DFT results

At the PBEsol level, neutral antisite vanadium on the Ti sublattice (site 2 of 2) in orthorhombic ZrTi$_2$VN$_4$ in F222, #22 (32-atom supercell) (remark: doubtful) shows a density of states within about 0.4 eV of the Fermi level of 0.516 states/eV per atom, a spin polarisation near the Fermi level of 2.00 %, a net spin moment of the cell of 0.936 μB and a largest spin moment on one atom of 1.060 μB.
At the PBEsol level, monoclinic Au$_6$Ag$_5$Sn in C2/m, #12 shows a density of states within about 0.4 eV of the Fermi level of 0.288 states/eV per atom.
At the PBEsol level, a $\mathrm{Ca_{Sr}}$ center in tetragonal SrPtAs in I4$_1$md, #109 (substitution level 1/10) shows a density of states within about 0.4 eV of the Fermi level of 0.405 states/eV per atom.
At the MS1 level, a $\mathrm{Si_{Ga}}$ center in tetragonal ScTaGa in P4/nmm, #129 (substitution level 1/8) shows a density of states within about 0.4 eV of the Fermi level of 0.642 states/eV per atom.
At the HSE06 level, a neutral Si-on-Au antisite (site 1 of 3) in Sr2Au4ZnSi3 in P-4m2 (30-atom cell) shows a density of states within about 0.4 eV of the Fermi level of 0.327 states/eV per atom.
At the r²SCAN level, a neutral $\mathrm{Ni_{Mg}}$ center in tetragonal MgNi$_4$As$_2$ in P4$_2$/mnm, #136 (28-atom supercell) shows a density of states within about 0.4 eV of the Fermi level of 0.603 states/eV per atom.
According to PBEsol, a $\mathrm{Ta_{Ti}}$ center (site 2 of 3) in monoclinic MgTi$_5$Ni$_6$ in C2/m, #12 (substitution level 1/10) has a density of states within about 0.4 eV of the Fermi level of 1.049 states/eV per atom.
According to PBEsol, a neutral $\mathrm{V_{Pd}}$ center in rhombohedral Ba$_2$Pd$_6$GaAs in R$\bar{3}$m, #166 (30-atom supercell) has a density of states within about 0.4 eV of the Fermi level of 0.353 states/eV per atom.
At the r2SCAN+SOC level, tetragonal Hf$_5$Se$_4$ in I4/m, #87 shows a density of states within about 0.4 eV of the Fermi level of 0.480 states/eV per atom.
According to optB88-vdW, a neutral $\mathrm{La_{Ca}}$ center in cubic CaLaCo$_4$ in F$\bar{4}$3m, #216 (24-atom supercell) has a density of states within about 0.4 eV of the Fermi level of 1.342 states/eV per atom, a spin polarisation near the Fermi level of -51.40 %, a net spin moment of the cell of 12.64 μB and a largest spin moment on one atom of 1.023 μB.
At the PBEsol level, a neutral $\mathrm{V_{Ti}}$ center (next to 4 O) in tetragonal Ti$_8$CO$_4$ in P$\bar{4}$m2, #115 (26-atom supercell) shows a density of states within about 0.4 eV of the Fermi level of 0.642 states/eV per atom.
At the HISS level, a neutral $\mathrm{V_{In}}$ center in cubic AgIn$_2$ in Fm$\bar{3}$m, #225 (24-atom supercell) shows a density of states within about 0.4 eV of the Fermi level of 0.311 states/eV per atom.
At the PBEsol level, Mg substituting for Ag (10-fold site) in Ba5Ag3 in Fmmm (1 in 12) shows a density of states within about 0.4 eV of the Fermi level of 1.022 states/eV per atom.
At the r2SCAN+D3(BJ)-ATM+SOC level, a neutral $\mathrm{Al_{Hf}}$ center (site 2 of 5) in tetragonal Hf$_{12}$ZrAl$_3$ in P4/mmm, #123 (32-atom supercell) shows a density of states within about 0.4 eV of the Fermi level of 0.931 states/eV per atom.
At the HSE06 level, a $\mathrm{Mo_{Pt}}$ center in fluorite-type platinum dialuminide (substitution level 1/16) shows a density of states within about 0.4 eV of the Fermi level of 0.335 states/eV per atom.
According to WC, Si substituting for Ga (11-fold site) in TiIrGa5 in P4/mmm (20% Si) has a density of states within about 0.4 eV of the Fermi level of 0.476 states/eV per atom.
At the BEEF-vdW level, tetragonal Ga$_2$Mg$_5$Bi in I4/mmm, #139 (remark: doubtful) shows a density of states within about 0.4 eV of the Fermi level of 0.355 states/eV per atom and an energy of mixing from GaBi3 and GaMg3 in the Pm-3m structure of -26.95 meV/atom.
According to OFR2, rutile-type ruthenium dioxide has a density of states within about 0.4 eV of the Fermi level of 0.661 states/eV per atom.
According to PBEsol, a $\mathrm{Sn_{Mg}}$ center (12-fold site) in tetragonal BaMg$_6$Al$_2$ in P4/mmm, #123 (substitution level 1/48) has a density of states within about 0.4 eV of the Fermi level of 0.442 states/eV per atom.
According to r2SCAN-L, rhombohedral Ti$_3$MoC$_3$N in R3m, #160 has a density of states within about 0.4 eV of the Fermi level of 0.372 states/eV per atom.
At the r²SCAN level, a $\mathrm{Pd_{Rh}}$ center in tetragonal NbRh in P4/mmm, #123 (Pd doping level: 25%) shows a density of states within about 0.4 eV of the Fermi level of 0.789 states/eV per atom.
At the MS-B86bl level, a $\mathrm{Au_{Ni}}$ center (next to 4 Co, 2 Fe, 2 Mn and 4 Ni) in tetragonal MnFeCo$_2$Ni$_4$ in P$\bar{4}$m2, #115 (substitution level 1/16) shows a density of states within about 0.4 eV of the Fermi level of 0.715 states/eV per atom, a spin polarisation near the Fermi level of -34.19 %, a net spin moment of the cell of 48.3 μB and a largest spin moment on one atom of 3.507 μB.
According to SG4, orthorhombic LaPtNi$_2$Pd$_2$ in Cmmm, #65 has a density of states within about 0.4 eV of the Fermi level of 0.965 states/eV per atom, a shear modulus (Hill average) of 70.24 GPa, a Young's modulus (Hill average) of 184.2 GPa, a Poisson's ratio (Hill average) of 0.311, a longitudinal speed of sound in a polycrystal of 4.770 km/s and a transverse speed of sound in a polycrystal of 2.498 km/s.
According to PBEsol, a 2D form of OsTlOCl$_4$ has a density of states within about 0.4 eV of the Fermi level of 0.487 states/eV per atom.
At the WC level, rhombohedral PdNi$_3$Ga$_3$Al in R3, #146 shows a density of states within about 0.4 eV of the Fermi level of 0.363 states/eV per atom.
According to OFR2, a neutral B vacancy (site 1 of 3) in Ti3WMo2B4 in Amm2 (30-atom cell) has a density of states within about 0.4 eV of the Fermi level of 0.444 states/eV per atom.
According to r²SCAN, monoclinic Zr$_3$NbSi$_4$C$_8$ in Pm, #6 has a density of states within about 0.4 eV of the Fermi level of 0.216 states/eV per atom.
At the PBEsol level, tetragonal Ni$_5$SiAs in P4/mmm, #123 shows a density of states within about 0.4 eV of the Fermi level of 0.523 states/eV per atom.
According to r²SCAN, tetragonal Mg$_2$Sc$_3$Hf in P4/mmm, #123 has a density of states within about 0.4 eV of the Fermi level of 0.999 states/eV per atom, a shear modulus (Hill average) of 37.55 GPa, a Young's modulus (Hill average) of 92.72 GPa, an elastic constant C11 of 121.2 GPa, an elastic constant C12 of 8.75 GPa and an elastic constant C13 of 47.29 GPa.
At the HSE06 level, a $\mathrm{Sn_{Fe}}$ center in cubic Fe$_3$Ge in Pm$\bar{3}$m, #221 (Sn doping level: 16.7%) shows a density of states within about 0.4 eV of the Fermi level of 0.277 states/eV per atom, a spin polarisation near the Fermi level of -22.53 %, a net spin moment of the cell of 11.96 μB and a largest spin moment on one atom of 3.022 μB.
At the r²SCAN level, rhombohedral Mg$_4$AuZn$_3$ in R$\bar{3}$m, #166 shows a density of states within about 0.4 eV of the Fermi level of 0.281 states/eV per atom.
At the r²SCAN level, a neutral $\mathrm{C_{i}}$ center in tetragonal SrMoNiP$_2$ in I$\bar{4}$m2, #119 (25-atom supercell) shows a density of states within about 0.4 eV of the Fermi level of 0.433 states/eV per atom.